Calculated properties

## HfZrO₄ in Pc, fluorine–lanthanum defect pair (F_O–La_Zr), polar orthorhombic phase, Hf and Zr in alternate (001) planes, charge -1, spin 1/2, on the O site with 1 Hf and 2 Zr at a mean 2.11 Å, about C1 symmetry, nucleus: O with 2 Zr at 2.01 to 2.21 Å and 1 Hf at 2.08 Å, 2.21 Å from the atom with the most spin
DD-PBE0 on HSE06 geometries results
remark: this charge is never the stable one
a_iso(¹⁷O): -4.20 MHz
electron–nuclear dipolar coupling constant T for ¹⁷O (A∥ = A_iso + 2T): -3.40 MHz
e²qQ/h for ¹⁷O: 1.86 MHz
Voronoi spin population of the atom: 0.052 electrons

## gas-phase abstraction Rh(MeCp)(chd) + NH2 → Rh(cyclo[C(CH2)CHCHCHCH])(chd) + NH3, chd: 1,3-cyclohexadiene
PW6B95-D3(BJ)//ωB97X-D3(BJ) results
remark: the same calculation in ωB97M-V missed its lab check on activation energies
ΔH‡(298 K) relative to separated reactants on the doublet surface: 11.7 kJ/mol

## HfN in Fm-3m, vacancy-assisted rhodium migration, substituting for Hf, as a complex with a vacant Hf site
optB86b-vdW on r²SCAN geometries results
remark: not checked against measurements
solute–vacancy binding energy (positive = attractive): -0.04 eV

## clean (111)B surface of InAs with 2×2 reconstruction, reaction AsH2C(CH3)3(g) → AsHC(CH3)3* + H* (dissociative adsorption) at two atoms of one trimer (bare As and bare As), 1.92 nm² surface cell
ωB97M-V//r²SCAN+rVV10 results
remark: r2SCAN+rVV10 missed its lab check on barriers
barrier height referenced to the adsorbed state: 2.38 eV
saddle-point energy relative to the separated reactants: 1.84 eV
barrier for the reverse reaction: 2.32 eV
maximum uphill energy along the reaction pathway, from any state to any later one: 2.38 eV

## decomposition of surface-bound AlH(CH₃)₂ to surface-bound AlH(CH₃) and CH₃ on aluminum-terminated Ni₂Al₃(10-11)
r²SCAN+rVV10//rev-vdW-DF2 results
remark: the same calculation in rev-vdW-DF2 missed its lab check
activation energy from the adsorbed reactant: 0.09 eV
saddle-point energy with respect to the gaseous reactant: -1.86 eV

## wurtzite AlN, gold substitutional on aluminum (Au_Al), charge -1, spin 1/2, about C3v symmetry, nucleus: Al with 4 N at 1.84 to 1.91 Å, 3.09 Å from the atom with the most spin, mean of 3 alike
HSE06 hybrid DFT results
²⁷Al nuclear quadrupole coupling constant (NQCC): -3.10 MHz
asymmetry parameter η: 0.70
Voronoi spin population of the atom: 0.004 electrons
atomic d spin population ρd (PAW sphere): 0.002 electrons

## zinc-blende GaSb, beryllium substitutional on gallium (Be_Ga), charge -1, atom: Sb with 1 Be at 2.48 Å and 3 Ga at 2.65 Å, 2.5 Å from the defect
HSE06 ΔSCF on r²SCAN geometries results
remark: such values missed their lab check, which had only other elements; one k-point can split like atoms by about 0.3 eV
ΔBE(Sb 3d) vs. defect-free bulk: -0.37 eV

## wurtzite GaN, iron–phosphorus defect pair (Fe_Ga–P_N), charge -1, Cs symmetry, atom: the defect's P, with 3 Ga and 1 Fe as neighbours
r2SCAN meta-GGA results
Einstein wavenumber ν̃_E in the stiffest direction with the remaining atoms held fixed: 432 cm-1
Einstein wavenumber along the intermediate principal axis (all other atoms fixed): 425 cm-1
ν̃_E (softest axis, all other atoms fixed): 409 cm-1

## 4H-SiC, hydrogen–oxygen defect pair (Hᵢ–Oᵢ), N↑ − N↓ equivalent to 1 μB at q = 0 and 0 μB at q = -1, higher-lying local minimum at q = 0
HISS results
remark: one charge is never the lowest (negative U); such values missed their lab check
Eem for electron capture at q = 0 (vertical, if radiative): 1.92 eV
vertical photoionization energy for electron emission from charge state -1: 3.38 eV
vertical photoluminescence energy for hole capture at charge -1: 0.30 eV
vertical photoionisation energy for hole release from charge state 0: 1.76 eV

## cubic Sc2O3 in Ia-3, N on O's site next to a vacancy of Sc, charge +2, on the Sc site with 6 O at 2.08 to 2.16 Å, atom: Sc with 5 O at 2.01 to 2.11 Å, 2.3 Å from the defect
PBEsol ΔSCF on r²SCAN geometries results
remark: such values missed their lab check, which had only other elements
scandium 2p core-electron binding energy minus its value at the same site in the defect-free lattice: 0.45 eV
Sc 2p XPS chemical shift vs. the mean of all scandium sites in the defect-free crystal: 0.43 eV

## gaseous HfI(NMe2)3, name: tris(dimethylamido)iodohafnium
G0W0@ωB97X-D3(BJ)//ωB97X-D3(BJ) results
remark: not checked against measurements
ionisation energy of occupied level 1, counted from the highest, degenerate levels grouped: 8.5 eV
ionisation energy of occupied level 2, counted from the highest, degenerate levels grouped: 8.6 eV
ionisation energy of occupied level 3, counted from the highest, degenerate levels grouped: 9.3 eV
ionisation energy of occupied level 4, counted from the highest, degenerate levels grouped: 10.1 eV
ionisation energy of occupied level 5, counted from the highest, degenerate levels grouped: 11.4 eV
ionisation energy of occupied level 6, counted from the highest, degenerate levels grouped: 13.2 eV

## polar orthorhombic (Pca21) ZrO2 with Mg on 3.12% of the cation sites, compensating vacancies on 1.56% of the O sites and uncompensated vacancies on 3.12% of the O sites, stress-free, one quasi-random Zr31MgO61 cell
DFT (PBEsol) results
remark: not checked against measurements
a: 5.226 angstrom
lattice constant b: 5.048 angstrom
c-axis length: 5.071 angstrom